crystal & system & method & remark & reaction energy of the ligand's uptake [eV] \\
\hline
(11-20) surface of α-AlF$_3$ & reaction Al* + F* + CH4(g) → Al(CH3)* + HF(g) at a top Al atom (originally bonded to 5 F), 1.39 nm² cell & rev-vdW-DF2//r2SCAN+rVV10 & not checked against measurements & 1.75 \\
bare amorphous Al2O3 & reaction AlCl3(py)* + pyridine(g) → AlCl3(py)2* (py = pyridine) at a top Al atom (originally bonded to 3 O), 1.11 nm² cell & HSE06-D3(BJ)//r2SCAN+rVV10 & not checked against measurements; a state may be metastable; crowded by its periodic images; one patch of a glass that a learned potential made & -0.67 \\
ScF$_3$(100) (5-fold-coordinated site) & reaction Sc* + F* + SiBr4(g) → ScBr* + SiFBr3(g) at a top Sc atom (originally bonded to 5 F), 1.62 nm² cell & RPBE//r2SCAN+rVV10 & not checked against measurements & -0.18 \\
adsorbate-free wurtzite ZnO(10-10) & reaction ZnCl2* + NMe3(g) → ZnCl2(NMe3)* at a top Zn atom (originally bonded to 3 O), 1.34 nm² cell & HSE06-D3(BJ)//r2SCAN+rVV10 & not checked against measurements; a state may be metastable & -1.20 \\